Relaxed structures from a DFT study of interstitial C near the interface of Al2O3 on 4H-SiC(0001)

They can include metastable forms and reference structures, such as a clean host or a free molecule. Learned potentials proposed many of the starting structures, and made any amorphous part.

A periodic cell (Al100C151H8O162Si150, charge -2), relaxed in HSE06:
571
Lattice="10.6706 11.0892 0 -11.5242 11.0892 0 0.2194 0.2714 24.2736" pbc="T T T"
C -7.265 15.48 0.047
C -3.359 11.869 0.114
C 7.742 11.864 0.126
C -0.781 3.057 0.247
C -3.804 3.722 0.234
C -4.625 6.635 0.237
C 0.424 8.193 0.201
C -5.525 9.602 0.199
C 5.577 9.624 0.207
C -1.206 14.152 0.24
C -4.22 14.807 0.229
C 3.831 15.514 0.199
C -5.05 17.747 0.243
C -0.036 19.294 0.205
C 1.279 5.191 0.338
C -7.692 7.493 0.26
C 3.422 7.51 0.258
C -2.436 8.9 0.26
C -8.552 10.422 0.312
C 2.572 10.471 0.286
C -0.379 11.165 0.294
C -6.383 12.568 0.296
C 4.731 12.593 0.333
C -9.357 13.278 0.304
C -2.895 19.954 0.253
C -1.65 5.961 0.436
C 1.767 13.416 0.403
C 0.842 16.316 0.379
C -2.083 17.042 0.433
C 0.036 0.109 0.455
Si 4.715 6.141 0.711
Si -2.497 2.5 0.804
Si 2.618 3.916 0.825
Si -6.378 6.18 0.77
Si 1.696 6.977 0.838
Si -4.219 8.385 0.801
Si 6.865 8.38 0.835
Si -5.062 11.34 0.791
Si 6.047 11.342 0.823
Si -2.934 13.592 0.795
Si -5.956 14.334 0.782
Si -3.378 5.43 0.913
Si -7.2 9.185 0.903
Si 3.907 9.193 0.906
Si 0.86 9.878 0.887
Si 8.968 10.629 0.864
Si -2.114 10.669 0.853
Si 0.014 12.913 0.906
Si 5.161 14.345 0.859
Si -3.816 16.516 0.902
Si 1.247 18.099 0.861
Si 0.497 1.854 0.972
Si -1.195 7.685 0.984
Si -8.088 12.139 0.962
Si 3.048 12.149 1
Si 2.186 15.137 1.026
Si -1.64 18.765 0.988
Si 0.444 20.932 0.956
Si -0.395 4.719 1.055
Si -0.838 15.812 1.063
C -2.515 2.503 2.737
C -6.376 6.213 2.712
C 4.716 6.196 2.675
C -4.202 8.422 2.721
C 6.879 8.421 2.743
C -5.069 11.37 2.719
C 6.027 11.374 2.741
C -2.936 13.593 2.731
C -5.945 14.338 2.718
C 0.46 1.799 2.846
C 2.601 3.985 2.757
C -3.377 5.455 2.799
C 1.739 6.947 2.753
C -1.228 7.693 2.841
C -7.223 9.182 2.783
C 3.876 9.19 2.781
C -10.21 9.901 2.824
C 0.903 9.909 2.778
C 8.989 10.638 2.768
C -2.086 10.655 2.755
C -8.061 12.115 2.829
C 3.033 12.135 2.841
C 0.051 12.877 2.795
C 5.159 14.346 2.764
C -3.808 16.542 2.792
C 1.307 18.046 2.778
C -0.39 4.727 2.888
C 2.176 15.104 2.867
C -0.82 15.816 2.895
C -1.664 18.776 2.851
Si -4.654 13.106 3.348
Si -1.25 1.282 3.41
Si -2.108 4.217 3.435
Si -5.092 4.985 3.393
Si 3.03 5.709 3.361
Si 0.053 6.463 3.449
Si -2.947 7.19 3.408
Si -5.924 7.935 3.362
Si 5.161 7.915 3.352
Si -8.921 8.674 3.427
Si 2.175 8.666 3.4
Si -0.81 9.427 3.413
Si 7.292 10.142 3.395
Si -3.795 10.151 3.372
Si -6.769 10.896 3.408
Si 4.33 10.893 3.419
Si -9.777 11.639 3.432
Si 1.317 11.63 3.423
Si -1.671 12.378 3.398
Si 6.451 13.105 3.375
Si -7.635 13.857 3.399
Si 3.472 13.867 3.446
Si -2.545 15.307 3.433
Si -5.529 16.059 3.365
Si 2.606 16.841 3.422
Si -3.384 18.271 3.413
Si -1.253 20.507 3.436
Si 0.915 3.503 3.456
Si 0.468 14.588 3.47
Si -0.381 17.556 3.464
C 0.911 3.504 5.337
C -2.098 4.231 5.322
C 3.035 5.719 5.277
C 0.051 6.461 5.327
C -2.946 7.199 5.302
C -5.925 7.937 5.275
C 5.164 7.925 5.268
C 2.18 8.669 5.295
C -0.805 9.427 5.301
C 7.296 10.147 5.292
C -3.794 10.151 5.277
C -6.775 10.891 5.301
C 4.318 10.892 5.305
C -9.772 11.63 5.319
C 1.327 11.63 5.309
C -1.661 12.378 5.298
C 9.425 12.373 5.308
C -4.652 13.108 5.268
C 6.444 13.108 5.283
C -7.632 13.854 5.3
C 3.467 13.856 5.326
C 0.478 14.588 5.343
C -2.524 15.322 5.321
C -5.513 16.069 5.275
C 5.585 16.076 5.293
C 2.611 16.823 5.317
C -0.374 17.553 5.342
C -3.375 18.284 5.306
C 1.757 19.763 5.318
C -1.241 20.514 5.32
Si 0.471 1.774 5.93
Si 2.621 4 5.929
Si -0.38 4.732 5.939
Si -3.374 5.476 5.924
Si 4.738 6.205 5.912
Si 1.762 6.943 5.926
Si -1.235 7.699 5.921
Si -4.225 8.433 5.92
Si 6.866 8.423 5.917
Si -7.2 9.17 5.927
Si 3.89 9.159 5.914
Si 0.905 9.901 5.923
Si -2.091 10.652 5.914
Si 8.998 10.651 5.929
Si -5.072 11.383 5.91
Si 6.023 11.382 5.918
Si -8.058 12.128 5.919
Si 3.036 12.125 5.927
Si 0.048 12.86 5.934
Si -2.955 13.6 5.923
Si 8.143 13.599 5.932
Si -5.924 14.347 5.91
Si 5.179 14.351 5.924
Si 2.187 15.093 5.943
Si -0.812 15.824 5.944
Si -3.808 16.56 5.921
Si 4.319 17.313 5.932
Si -1.668 18.787 5.935
Si 0.473 20.996 5.936
Si 1.333 18.045 5.955
C 0.475 1.772 7.813
C 2.623 3.998 7.818
C -0.38 4.732 7.822
C -3.363 5.485 7.807
C 4.746 6.208 7.811
C 1.762 6.94 7.814
C -1.232 7.702 7.798
C -4.227 8.436 7.813
C 6.87 8.428 7.806
C -7.203 9.173 7.822
C 3.889 9.165 7.808
C 0.913 9.897 7.806
C -2.088 10.653 7.798
C 9.003 10.655 7.811
C -5.077 11.382 7.799
C 6.018 11.381 7.801
C -8.058 12.13 7.804
C 3.04 12.129 7.808
C 0.061 12.86 7.815
C -2.949 13.603 7.812
C 8.139 13.604 7.819
C -5.91 14.354 7.805
C 5.183 14.357 7.81
C 2.191 15.091 7.829
C -0.802 15.828 7.824
C -3.79 16.57 7.805
C 4.323 17.314 7.824
C 1.337 18.039 7.839
C -1.659 18.793 7.811
C 0.48 20.989 7.817
Si -0.817 2.999 8.432
Si -1.656 5.984 8.439
Si 3.466 7.438 8.445
Si 0.478 8.169 8.438
Si -2.517 8.928 8.435
Si 8.576 8.929 8.442
Si 5.594 9.654 8.45
Si -8.486 10.409 8.447
Si 2.615 10.406 8.442
Si -0.37 11.127 8.421
Si -3.382 11.872 8.432
Si 7.712 11.875 8.443
Si -6.345 12.629 8.427
Si 4.752 12.627 8.424
Si -9.336 13.363 8.433
Si 1.771 13.363 8.448
Si -1.231 14.094 8.419
Si 3.902 15.586 8.446
Si -2.086 17.074 8.445
Si -0.802 22.219 8.433
Si 1.334 5.216 8.452
Si -4.635 6.709 8.461
Si -5.501 9.665 8.473
Si -4.211 14.863 8.46
Si 6.884 14.866 8.458
Si -7.193 15.57 8.46
Si 0.908 16.316 8.467
Si -5.069 17.791 8.453
Si 3.042 18.545 8.47
Si 0.049 19.265 8.458
C -0.834 2.987 10.31
C -1.637 6.004 10.309
C -4.624 6.706 10.349
C 3.457 7.433 10.34
C 0.488 8.159 10.33
C -2.518 8.937 10.311
C 8.576 8.942 10.319
C 5.584 9.648 10.348
C -8.49 10.421 10.342
C 2.619 10.42 10.343
C -0.358 11.115 10.3
C -3.396 11.868 10.324
C 7.691 11.871 10.338
C -6.349 12.641 10.295
C 4.756 12.642 10.293
C -9.338 13.369 10.33
C -1.224 14.088 10.29
C 3.906 15.582 10.338
C -2.06 17.098 10.315
C -5.06 17.791 10.338
C -0.797 22.207 10.315
C 1.333 5.198 10.353
C -5.508 9.663 10.391
C 1.784 13.37 10.361
C -4.184 14.885 10.373
C 6.893 14.893 10.372
C -7.188 15.559 10.372
C 0.914 16.304 10.374
C 3.04 18.548 10.37
C 0.065 19.256 10.352
Si -2.93 13.593 10.85
Si 0.47 1.766 10.888
Si -0.404 4.726 10.929
Si 4.764 6.211 10.95
Si 3.879 9.153 10.941
Si 0.918 9.876 10.931
Si -2.086 10.654 10.895
Si 9.002 10.662 10.913
Si -8.048 12.155 10.921
Si 0.057 12.85 10.877
Si 8.121 13.596 10.898
Si 5.195 14.356 10.929
Si -0.825 15.827 10.933
Si 4.342 17.314 10.948
Si 2.62 3.985 10.961
Si -3.301 5.544 11.035
Si 1.755 6.912 10.954
Si -1.233 7.724 10.954
Si -4.213 8.426 11.003
Si 6.875 8.425 10.986
Si -7.223 9.19 10.997
Si -5.12 11.401 10.988
Si 5.976 11.374 10.969
Si 3.075 12.149 10.954
Si -5.878 14.336 10.99
Si 2.209 15.096 10.958
Si -3.732 16.64 11.036
Si 1.34 18.021 10.987
Si -1.656 18.822 10.963
Si 0.484 20.977 10.952
H 0.484 1.734 12.365
H 4.728 6.209 12.441
H 0.054 12.806 12.354
H 4.313 17.279 12.441
O -0.514 4.671 12.509
O -1.969 10.728 12.526
O 9.104 10.77 12.546
O -2.932 13.484 12.507
O -0.921 15.785 12.52
O 2.666 3.964 12.643
O 1.833 6.868 12.614
O -1.33 7.905 12.607
O -4.155 8.279 12.597
O 6.921 8.332 12.585
O 3.753 9.232 12.594
O -7.378 9.319 12.646
O 0.913 9.678 12.572
O 5.749 11.392 12.589
O -5.323 11.513 12.619
O -7.993 12.227 12.576
O 3.227 12.226 12.625
O 7.989 13.552 12.555
O -5.767 14.224 12.621
O 5.177 14.283 12.597
O 2.369 15.119 12.637
O -1.744 19.022 12.614
O 0.462 20.788 12.599
O -3.059 5.697 12.669
O -3.519 16.867 12.651
O 1.449 17.99 12.652
Al 4.268 10.803 13.46
Al -3.381 18.575 13.527
Al -1.773 4.195 13.64
Al -2.948 7.458 13.573
Al -6.836 11.021 13.598
Al -4.454 13.439 13.573
Al 3.571 13.981 13.586
Al 2.04 8.481 13.65
Al -0.881 9.457 13.672
Al -1.869 12.167 13.694
Al 9.136 12.185 13.746
Al -2.045 15.219 13.719
Al 1.69 19.695 13.673
Al -1.314 20.588 13.703
Al 6.483 13.511 13.776
Al -8.049 13.718 13.795
Al 2.519 5.397 13.926
Al 2.191 16.584 13.923
O -0.834 2.686 14.156
O -1.102 13.736 14.156
O -0.528 11.16 14.357
O 10.489 11.201 14.43
O -3.491 12.119 14.521
O -3.68 14.838 14.502
O -3.368 3.832 14.595
O -2.348 8.935 14.617
O 2.77 10.158 14.58
O 7.533 12.15 14.588
O -6.773 12.726 14.629
O 4.748 13.075 14.643
O -2.775 20.02 14.608
O 2.903 7.07 14.696
O -8.331 10.258 14.651
O -9.525 12.898 14.714
O 3.541 15.518 14.736
O 2.52 18.259 14.729
O 3.783 4.266 14.758
O 0.516 8.794 14.754
Al 1.176 11.096 14.829
O 1.726 12.825 14.789
O 0.132 20.057 14.85
O 1.197 4.603 14.945
O 0.888 15.702 14.934
O -1.35 5.314 15.026
Al -10.021 11.059 14.951
Al 0.4 13.936 15.028
Al 0.628 2.873 15.066
O -5.811 10.345 15.088
O 5.193 10.476 15.12
O -1.734 16.353 15.119
O -3.873 17.946 15.189
O -3.471 6.873 15.253
Al -3.683 16.24 15.613
Al -3.129 5.189 15.746
Al -4.359 11.203 15.712
Al 6.722 11.187 15.762
Al 0.115 5.571 15.978
Al -0.228 16.643 15.958
Al -7.157 9.634 16.06
Al 3.881 9.634 16.065
Al -2.931 8.436 16.228
Al -3.32 19.454 16.212
Al 4.378 12.504 16.254
Al -6.714 12.558 16.356
Al -7.096 15.517 16.384
Al 4.052 15.517 16.428
Al 2.862 7.194 16.454
O -5.298 15.542 16.461
Al 2.461 18.314 16.494
O 0.996 6.958 16.582
Al 0.407 8.671 16.587
O 0.665 10.72 16.57
O -0.359 13.493 16.611
O 0.617 18.034 16.587
O -0.071 2.457 16.672
O -10.414 10.886 16.747
O -5.001 12.614 16.692
Al 0.023 19.773 16.7
O 4.563 8.017 16.806
O 2.362 8.919 16.833
O 5.842 15.485 16.801
O -6.531 8.017 16.866
O -8.724 8.975 16.874
O 7.4 9.995 16.858
O -3.701 10.071 16.901
O 6.042 12.508 16.879
O 3.534 11.151 17.008
O -1.364 8.509 17.14
O -7.388 11.113 17.074
O 3.667 13.89 17.139
O -1.775 19.574 17.116
O 3.268 5.593 17.246
O -7.384 13.948 17.222
O -2.163 5.143 17.316
O -2.899 15.86 17.284
O 2.835 16.648 17.256
Al -4.355 14.202 17.406
O 0.373 4.824 17.627
Al -0.101 12.039 17.552
O -0.126 15.858 17.603
O -3.798 7.513 17.742
Al 6.479 14.048 17.744
Al -1.405 14.581 17.662
O -4.251 18.433 17.68
Al -0.959 3.655 17.817
Al 1.981 10.473 17.829
Al -8.97 10.643 17.81
O -2.786 13.464 17.839
Al 0.454 1.233 17.855
Al 5.626 7.729 18.218
O 8.187 13.822 18.16
Al -5.464 7.83 18.271
Al 1.897 5.264 18.43
Al -2.444 6.537 18.37
O 1.484 12.207 18.364
O -9.373 12.362 18.387
Al 1.444 16.286 18.395
Al -3.145 17.243 18.399
O 0.625 9.108 18.59
Al 7.141 10.26 18.634
O -1.277 11.18 18.566
Al 2.889 13.23 18.576
O 0.128 19.943 18.624
Al -3.983 10.332 18.682
Al -8.044 13.441 18.797
O 5.551 9.466 18.877
O 10.027 11.351 18.939
Al -1.159 9.137 18.96
O -5.559 9.539 18.956
O -5.061 14.518 18.977
Al -1.629 19.745 18.971
O -0.241 2.672 19.198
O 2.427 3.734 19.235
O -0.847 13.717 19.207
O 1.95 14.664 19.172
Al -2.285 12.503 19.332
O -1.796 17.968 19.267
O -1.272 7.297 19.428
O -8.45 10.083 19.369
O 2.706 10.089 19.351
O 7.094 11.847 19.391
Al 8.753 12.626 19.421
O 5.746 14.581 19.397
O 5.338 6.43 19.545
O -5.725 6.492 19.549
O 8.191 9.19 19.487
O -4.048 11.93 19.501
O 4.215 12.312 19.498
O -2.869 9.369 19.608
O -6.796 12.349 19.609
O 1.698 6.567 19.671
Al 4.34 10.462 19.703
O 1.29 17.512 19.683
O -2.951 5.548 19.763
Al 1.826 8.478 19.82
Al -6.823 10.522 19.786
Al 1.396 19.519 19.805
O -3.57 16.408 19.857
Al -4.608 5.163 19.965
Al 0.607 13.943 20.114
Al -5.284 15.965 20.107
Al -5.34 13.268 20.211
Al 1.235 2.935 20.363
O -7.661 8.193 20.534
O 3.475 8.288 20.559
Al 5.355 13.264 20.551
Al 10.563 11.191 20.775
O -1.397 20.448 20.8
Al -1.662 6.324 20.928
O -6.413 14.708 20.908
Al -2.17 17.225 20.896
Al 4.451 7.002 21.045
O -0.862 9.698 21
O -10.281 12.344 20.964
O 1.096 12.468 21.043
O 0.503 4.359 21.123
Al -6.695 6.94 21.097
O -1.876 12.232 21.172
O 9.106 12.265 21.176
O 0.281 15.255 21.213
Al 8.427 9.085 21.323
Al 1.463 5.897 21.429
Al -2.582 9.213 21.408
Al 1.018 16.94 21.42
O 1.404 9.087 21.522
O -6.639 10.322 21.535
O 4.536 10.426 21.474
Al -0.358 11.361 21.5
O 0.934 20.039 21.492
O 3.339 5.73 21.618
O 3.909 13.714 21.627
O 2.967 16.611 21.631
O -3.28 18.42 21.567
O -2.829 7.429 21.705
O -4.241 13.448 21.739
O -0.581 17.874 21.695
O 2.724 2.97 21.804
O -4.658 5.157 21.794
O -0.108 6.906 21.754
O 6.705 13.416 21.805
O -5.37 7.886 21.887
O 5.763 7.952 21.867
O 7.269 10.345 21.918
O -4.987 16.352 21.945
Al 3.048 9.393 22.041
O -3.848 10.374 21.958
O -2.254 15.715 22.029
O -1.919 4.729 22.058
Al -8.14 9.377 22.087
Al 2.507 12.555 22.17
Al -7.537 15.244 22.22
Al -3.254 12.047 22.351
Al 7.814 12.011 22.36
Al -0.548 19.659 22.446
Al -3.478 3.957 22.544
Al -0.016 8.573 22.514
Al -5.364 9.606 22.509
Al 5.753 9.633 22.518
Al -3.881 15.068 22.538
Al -4.206 6.795 22.579
Al -4.607 17.935 22.59
O -0.763 21.826 22.552
Al -0.308 4.257 22.736
Al -9.403 12.653 22.681
Al 3.434 15.212 22.653
Al -0.67 15.29 22.751
O -7.587 8.046 23.118
O 3.572 8.15 23.139
O -1.754 9.171 23.137
O -8.524 10.911 23.126
O 2.748 10.992 23.063
O -2.347 19.995 23.127
O 1.169 5.266 23.209
O -0.013 11.46 23.154
O 2.138 13.922 23.223
O 0.793 16.359 23.239
C -10.969 11.603 23.361
H -6.247 12.811 23.473
H 4.925 12.859 23.514
H -1.383 6.292 23.622
H -1.795 17.367 23.619
